Computed values

monoclinic K4Fe3F12 (space group C2/m) by r²SCAN+U → average Bader charge of K 0.90 e, average Bader charge of Fe 1.95 e, average Bader charge of F -0.79 e
Sc6Rh2Zn (space group Immm) by r2SCAN meta-GGA → average Bader charge of Sc 1.18 e, average Bader charge of Rh -2.45 e, average Bader charge of Zn -2.20 e
Yb5Ni4Ge10 (space group P4/mbm) by r2SCAN meta-GGA → average Bader charge of Yb 1.41 e, average Bader charge of Ni -0.47 e, average Bader charge of Ge -0.51 e
tetragonal Nb2MnCo9 (space group P4/mmm) by r2SCAN meta-GGA → average Bader charge of Nb 1.18 e, average Bader charge of Mn 0.50 e, average Bader charge of Co -0.32 e
Ti4N3 (space group R-3m) by r2SCAN meta-GGA → average Bader charge of Ti 1.38 e, average Bader charge of N -1.84 e
LaYMg2 (space group Fm-3m) by r2SCAN meta-GGA → average Bader charge of La 0.61 e, average Bader charge of Y 0.98 e, average Bader charge of Mg -0.80 e
monoclinic CaMg2Ga2 (space group C2/m) by r2SCAN meta-GGA → average Bader charge of Ca 1.36 e, average Bader charge of Mg 0.99 e, average Bader charge of Ga -1.67 e
orthorhombic ZrRhIn (space group Pnma) by r2SCAN meta-GGA → average Bader charge of Zr 1.55 e, average Bader charge of Rh -1.55 e, average Bader charge of In 0.00 e